DFT results

Crystal & Symmetry & Method & Remark & Result \\
\hline
tetragonal LaC$_{2}$ & - & WC & - & lowest zone-centre optic mode frequency (negative when imaginary) 296.8 1/cm \\
CoCdCr$_{4}$O$_{8}$ & F-43m, #216 & HSE06 hybrid DFT & not the ground state & calculated band gap E$_{g}$ 4.00 eV \\